{"formula": "Cr3MnSn2", "sg": "P4mm", "xc": "r2SCAN+SOC", "density of states within about 0.2 eV of the Fermi energy [states/eV per atom]": 0.952}
{"formula": "Mo2O3", "sg": "R-3c", "case": "+1.5% uniaxial strain along [11-20], other dimensions held", "xc": "HSE06", "density of states within about 0.2 eV of the Fermi energy [states/eV per atom]": 0.107}
{"formula": "Mg₂Pd₃Sb", "sg": "P3̄m1, trigonal", "case": "ε_biax = -1.2% in the (0001) plane", "xc": "PBEsol", "density of states within about 0.2 eV of the Fermi energy [states/eV per atom]": 0.347, "energy difference ΔE with respect to the unstrained lattice [meV per atom]": 3.429, "mean in-plane stress (negative in compression) [GPa]": -2.813}
{"formula": "FeNi₄Ge₃", "sg": "P4/mmm, tetragonal", "xc": "rev-vdW-DF2", "density of states within about 0.2 eV of the Fermi energy [states/eV per atom]": 0.691, "spin polarization P close to the Fermi level [%]": -29.33, "largest on-site spin moment [μ_B]": 2.612}